Computed values

SnGe2Sb [P-3m1, #164]; r2SCAN+rVV10; formation energy per atom: 0.03 eV/atom
TiPt3Sb5 [P1, #1]; r2SCAN+rVV10; D_calc: 10.34 g/cm³; formation energy ΔEcp relative to the most competing phases: 82 meV atom⁻¹; atomisation energy per atom: 4.70 eV/atom; N(EF): 0.09 per eV per atom
LuSc3O6 [Ibca, #73]; r²SCAN; formation energy per atom: -3.85 eV/atom
FeInReO6 [P-421m, #113]; a test of r2SCAN's magnetic order (no splitting calculated) (remark: not an altermagnet); average altermagnetic spin splitting (HSE06): 0.000 eV
In2TeSe2 [I41md, #109]; r2SCAN+rVV10; atomic volume: 34.0 Å^3/atom
WNiRu [P21/m, #11]; r²SCAN; atomic volume: 13.3 Å^3/atom
Ti2Nb3Fe10Sn5 [Immm, #71]; r²SCAN; largest atomic magnetic moment: 2.15 Bohr magnetons; saturation magnetic polarisation Js: 0.00 T; unsigned degree of spin polarisation at EF: 0.00 %
ZnFeVO5 [C2/c, #15]; r2SCAN+U; compression modulus: 131 GPa
BaIrTe3 [C2/c, #15]; r²SCAN; atomic volume: 34.2 Å^3/atom
Pb3Se4 [C2/m, #12]; r2SCAN+rVV10; formation energy per atom: -0.49 eV/atom
SrAg2F4 [I4/mmm, #139]; r2SCAN+rVV10; D_calc: 6.22 g/cm³; atomisation energy per atom: 4.15 eV/atom
SrRu2O4 [P-1]; r²SCAN; net magnetic moment μ: 0.00 μ_B/atom
NiAuSn2Bi4 [P3m1, #156]; r2SCAN+rVV10; D_calc: 10.18 g/cm³; formation energy ΔEcp relative to the most competing phases: 51 meV atom⁻¹; atomisation energy per atom: 3.29 eV/atom; N(EF): 0.39 per eV per atom
GeSeS2 [P212121]; r²SCAN; D_calc: 3.41 g/cm³; formation energy ΔEcp relative to the most competing phases: 84 meV atom⁻¹; atomisation energy per atom: 3.28 eV/atom
Zr2TiN4 [Amm2, #38]; r²SCAN; formation energy per atom: -1.73 eV/atom
Li2Mn4GaGe [P4/mmm, #123]; r²SCAN; shear modulus μ: 47 GPa; Young's modulus E: 116 GPa
Co3C2 [Pnma]; r²SCAN; D_calc: 8.17 g/cm³; formation energy ΔEcp relative to the most competing phases: 405 meV atom⁻¹; atomisation energy per atom: 5.48 eV/atom; N(EF): 0.53 per eV per atom
Mg2Al4ZrSiN8 [P1]; r2SCANh; formation energy per atom: -1.50 eV/atom
PtMoTe4 [P21/m, #11]; r2SCAN+rVV10 (remark: the magnetic order is undecided); largest atomic magnetic moment: 0.23 Bohr magnetons; saturation magnetic polarisation Js: 0.00 T; unsigned degree of spin polarisation at EF: 0.00 %; E(lowest non-FM order) − E(FM): -1.1 meV per magnetic atom
Zn5Cr2N7 [Cc, #9], double counting: fixed, bands: pbesol, kelvin: 600; PBEsol+DMFT at 600 K with a fixed double counting, paramagnetic; energy gap from paramagnetic DMFT: 0.0 eV; DMFT quasiparticle mass enhancement m*/mb: 1.40; DMFT Sommerfeld coefficient Cel/T per formula unit: 34.2 mJ/(mol K²); max. long-lived local moment mz (DMFT, PM phase): 0.60 Bohr magnetons; largest DMFT instantaneous on-site magnetic moment (z component): 1.84 Bohr magnetons
La2SiN2S2 [P21/c]; r2SCAN+rVV10; atomic volume: 21.2 Å^3/atom
ordered In0.6Al0.4N [P21, #4]; r²SCAN; atomic volume: 13.2 Å^3/atom
CrSb2O4 [P42/mbc, #135]; r²SCAN; D_calc: 6.07 g/cm³; formation energy ΔEcp relative to the most competing phases: 113 meV atom⁻¹; atomisation energy per atom: 4.44 eV/atom; N(EF): 0.16 per eV per atom
CrPdAl3 [P3m1, #156]; r²SCAN; atomic volume: 16.5 Å^3/atom
MgSc6VN8 [Fm-3m], double counting: following, bands: r2scan, kelvin: 600; r2SCAN+DMFT at 600 K; magnetic-ion share of the DMFT DOS at the gap edge where that share is smaller (0 if gapless or if a wide band sets the gap): 0.00 %
zircon-type yttrium phosphate; r2SCAN+rVV10; D_calc: 4.29 g/cm³; formation energy ΔEcp relative to the most competing phases: -211 meV atom⁻¹; atomisation energy per atom: 6.57 eV/atom; vs experiment: density 4.307 g/cm³ (xenotime (zircon type), 299 K, X-ray diffraction)
CaMnFeThO6 [P21]; r²SCAN; largest atomic magnetic moment: 3.78 Bohr magnetons; saturation magnetic polarisation Js: 0.00 T; E(lowest non-FM order) − E(FM): -112.2 meV per magnetic atom
KCo2N2 [I4/mcm, #140]; GGA-PBEsol; D_calc: 3.68 g/cm³; formation energy ΔEcp relative to the most competing phases: 26 meV atom⁻¹; N(EF): 0.73 per eV per atom
Mn5AgGe4 [Pmm2, #25]; r²SCAN; largest atomic magnetic moment: 3.73 Bohr magnetons; saturation magnetic polarisation Js: 0.00 T; unsigned degree of spin polarisation at EF: 0.00 %; E(lowest non-FM order) − E(FM): -69 meV per magnetic atom
Mn3Ni8Al5 (221) [Pm-3m, #221]; r²SCAN; γ_surf: 2.12 J m⁻²
Ag2VO(SO4)2 [Cc]; r2SCAN+U+rVV10 (remark: the magnetic order is undecided); net magnetic moment μ: 0.07 μ_B/atom
CuAl3O6 [P21/c]; r²SCAN; largest atomic magnetic moment: 0.90 Bohr magnetons; saturation magnetic polarisation Js: 0.00 T; E(lowest non-FM order) − E(FM): -105 meV per magnetic atom